Calculated properties

OH-terminated amorphous SiO2 (4.1 OH nm⁻²), reaction Mo(PhEt)2 → Mo(PhEt)* + PhEt (Mo(PhEt)2 = bis(ethylbenzene)molybdenum), cell footprint 1.45 nm², gas pressure set to 10 Pa; transition-state theory on HSE06-D3(BJ)//r²SCAN+rVV10 (remark: r2SCAN+rVV10 missed its lab check on sticking probabilities; a lower path may exist; from a constrained structure, not a true saddle; one patch of a glass that a learned potential made; the slab has a lower form; with estimated vibrations); decadic logarithm of the rate coefficient in s⁻¹ for reaction out of the adsorbed state at 250 °C -11.2